| Crystal | Symmetry | Case | Functional | Remark | Result |
|---|---|---|---|---|---|
| Ru-Ir compound RuIr$_3$ | #139 | - | HSE12 | - | computed energy band gap 0.00 eV |
| MgGa | P-6m2 | - | r²SCAN | - | DOS within ~0.2 eV of E$_F$ 0.345 states/eV per atom; mean Fermi velocity ⟨v$_F$⟩ 12.75 10⁵ m/s; ħω_p (directional average) 9.571 eV; basal-plane Drude plasma energy ħω_p 10.03 eV; c-axis Drude plasma frequency 8.584 eV; direction-averaged ρλ 7.828 10⁻¹⁶ Ω m² |
| Lu$_2$CrO$_6$ (lutetium chromium oxide) | #121 | under +3% shear between [110] and [001] | DSH | - | computed smallest direct gap 5.103 eV |
| Cu$_2$CdGeS$_2$Te$_2$ | #42 | - | GGA-PBEsol | - | Voigt–Reuss–Hill shear modulus 23.13 GPa; isotropic Young's modulus in the Voigt–Reuss–Hill (VRH) scheme 61.84 GPa; Γ-point frequency of the computational cell's topmost phonon branch 306.3 cm-1; Poisson's ratio (Hill) 0.337; polycrystalline longitudinal elastic wave velocity v$_l$ 4.095 km s⁻¹; transverse acoustic velocity v$_T$ in polycrystalline form 2.030 km s⁻¹ |
| SnGe$_2$SiSe$_8$ | #81 | - | LMBJ | - | computed energy band gap 2.11 eV |
| FrRb$_2$I$_2$Br | #8 | - | GGA-PBEsol | - | bulk elastic modulus 11 GPa |
| ordered MgSe$_{0.5}$Te$_{0.5}$ | #160 | biaxial ε$_∥$ = -1.2%, (0001) plane | r²SCAN | - | energy difference ΔE with respect to the unstrained lattice 2.180 meV/atom; mean in-plane stress (negative in compression) -0.976 GPa |
| CaAgAsO$_4$ | #82 | - | vdW-DF-cx | doubtful: it relaxed to a cell whose proportions differ from the given one's by over 8% | harmonic mean of the directional hole effective masses 4.410 m_0 |
| HgIn$_2$SeTe$_3$ | #1 | - | optPBE-vdW | - | formation energy from the elements -0.31 eV per atom |
| Rh-Cu-Mg compound RhCu$_2$Mg$_3$ | #123 | - | r²SCAN | - | formation energy from the elements -0.22 eV per atom |
| LiPbTeF | P4/nmm | at 6 GPa | GGA-PBEsol | doubtful | mean high-frequency relative permittivity 8.637; orientationally averaged refractive index in the long-wavelength limit 2.939 |
| Mn2CSb | P63/mmc | - | LAK | - | computed energy band gap 0.00 eV |
| LaAuGa3 | I4mm | on the lattice of LaNiGa3 | r²SCAN | - | c-axis resistivity–mean free path product 21.29 10⁻¹⁶ Ω m² |
| Ti-V-Mo compound TiV$_2$Mo$_9$ | #71 | - | HSE06 | - | volume per atom 15.0 Å^3/atom |
| SrPtSO$_6$ | #149 | - | BEEF-vdW | - | volume per atom 12.9 Å^3/atom |
| ZrNbCu$_2$Si$_4$ (zirconium niobium copper silicide) | #99 | - | PET-OMAD-S (machine-learned potential) | - | Voigt–Reuss–Hill shear modulus 88.07 GPa; isotropic Young's modulus in the Voigt–Reuss–Hill (VRH) scheme 218.9 GPa; c$_{11}$ 236.0 GPa; c$_{12}$ 116.6 GPa; c$_{13}$ 93.87 GPa; c$_{33}$ 203.4 GPa |
| PbBiF$_5$ (lead bismuth fluoride) | #15 | - | r²SCAN | - | electron effective mass 0.57 m_0 |
| K$_2$ScInCl$_6$ (potassium scandium indium chloride) | #148 | - | r²SCAN | - | mean high-frequency relative permittivity 3.072; orientationally averaged refractive index in the long-wavelength limit 1.753; birefringence (n$_e$ − n$_o$) -0.031 |
| Sc-In-Ag-Zn compound Sc$_6$InAgZn$_4$ | #139 | - | GGA-PBEsol | - | DOS within ~0.4 eV of E$_F$ 0.855 states/eV per atom; Voigt–Reuss–Hill shear modulus 40.34 GPa; isotropic Young's modulus in the Voigt–Reuss–Hill (VRH) scheme 104.2 GPa; c$_{11}$ 155.5 GPa; c$_{12}$ 21.70 GPa; c$_{13}$ 71.15 GPa |
| AlB3P2Sb2 | Cmm2 | - | HSE06 | doubtful | computed smallest direct gap 0.373 eV |
| Y-Ag-Zn compound YAg$_2$Zn$_2$ | #139 | biaxial ε$_∥$ = -2.4%, (110) plane | GGA-PBEsol | - | DOS within ~0.2 eV of E$_F$ 0.538 states/eV per atom; energy difference ΔE with respect to the unstrained lattice 11.49 meV/atom; mean in-plane stress (negative in compression) -4.265 GPa |
| ordered Ti$_{0.75}$Hf$_{0.25}$ | #38 | - | SCAN | - | computed energy band gap 0.00 eV |
| AlB2-type TiB$_2$ | #191 | biaxial ε$_∥$ = -1.2%, (10-10) plane | GGA-PBEsol | - | lowest Γ-point phonon frequency excluding acoustic modes (imaginary reported as negative) 533.6 cm-1 |
| Ba2ZrGeO6 | P4/mmm | - | MACE-MPA-0 (machine-learned potential) | - | Voigt–Reuss–Hill shear modulus 91.20 GPa; isotropic Young's modulus in the Voigt–Reuss–Hill (VRH) scheme 226.0 GPa; c$_{11}$ 252.1 GPa; c$_{12}$ 78.42 GPa; c$_{13}$ 89.69 GPa; c$_{33}$ 282.9 GPa |
| H$_2$HgNCl | #51 | uniaxial ε_[010] = +1%, ε$_⊥$ = 0 | SCAN+rVV10 | - | energy difference ΔE with respect to the unstrained lattice 0.247 meV/atom; uniaxial stress (tension positive) 0.549 GPa |
| SbN$_2$Se$_2$ | #12 | - | PBEsol+D3(BJ) | - | DOS within ~0.4 eV of E$_F$ 0.297 states/eV per atom |
| Na$_2$ScSbSe$_4$ | #10 | - | r²SCAN | - | ε(0) 30.5 |
| TiNiGe (titanium nickel germanide) | #62 | biaxial ε$_∥$ = +1.5%, (001) plane | r²SCAN+rVV10 | - | volume per atom 13.9 Å^3/atom |
| HgPbS (mercury lead sulfide) | #31 | - | HLE16 | - | harmonic mean of the directional hole effective masses 0.418 m_0 |
| Ge6S2Te3Se | Cm | - | BLYP | doubtful: it includes the strain energy of another functional's geometry | formation energy from the elements -0.03 eV per atom |
| MgCd2PClI2 | Pm | - | MACE-MPA-0 (machine-learned potential) | - | Voigt–Reuss–Hill shear modulus 8.23 GPa; isotropic Young's modulus in the Voigt–Reuss–Hill (VRH) scheme 21.15 GPa; Poisson's ratio (Hill) 0.284; polycrystalline longitudinal elastic wave velocity v$_l$ 2.647 km s⁻¹; transverse acoustic velocity v$_T$ in polycrystalline form 1.453 km s⁻¹; θ$_D$ from elastic constants 147.9 K |
| InGa$_2$AlAs$_4$ (indium gallium aluminum arsenide) | #156 | - | GFN1-xTB (tight binding) | - | volume per atom 23.7 Å^3/atom |